First-principles data

Task: estimate the r2SCAN result for Sm₃ONSe₂ (C2/m, No. 12).
Answer: CBM effective mass 0.98 m_0

Q: What does r2SCAN+U give for Ni₂F₅ (C2/m, No. 12)?
A: The total magnetic moment per atom is 0.4 Bohr magnetons per atom.

Task: estimate the r2SCAN result for NiSc₂N₂ (I4/mmm, No. 139).
Answer: Ni 3d PDOS at E_F (states/eV/Ni atom) 0.26, Sc 3d PDOS at E_F (states/eV/Sc atom) 0.099 and N 2p PDOS at E_F (states/eV/N atom) 0.071

Q: What does r2SCAN+rVV10 give for Ag₂CdIBr₃ (P1, No. 1)?
A: The enthalpy of formation is -0.6 eV/atom.